Simulation summary

[PBEsol (partly with r2SCAN force constants) + T-matrix and Boltzmann transport] 3C-SiC in #216, Ni_{Si}, charge state +2, free-carrier scattering neglected, defect concentration 1 × 10²⁰ cm⁻³, T = 300 K, RTA (remark: the same calculation in r2SCAN missed its lab check on dopants that give free carriers; the defect's scattering is probably a little low; may not be converged in the phonon mesh; from a small supercell, whose images affect the defect strongly): phonon frequency (below which 50% of the heat is carried) = 2.9 THz, phonon mean free path (below which 50% of the heat is carried) = 950 nm